Simulation summary

Calculations on a Ga atom (bonded to 4 O; 3.17 Å from the defect) at an O vacancy holding two H (charge 0; as two H on metals; the missing O was bonded to 1 In, 1 Ga and 2 Zn; nearest metals Ga at 1.9 Å, Zn at 2.2 Å, In at 2.4 Å, Zn at 2.5 Å and Ga at 3.5 Å) in amorphous InGaZnO4 (cooled at 3 K/ps) with r2SCAN meta-GGA (remark: not checked against measurements; a learned potential made the glass; with the core hole its sign may differ) yield an initial-state Ga 1s core-level binding energy shift relative to the Ga average in the defect-free film of -0.31 eV and a Ga 1s BE shift (initial state only, same atom, defective minus pristine) of -0.03 eV.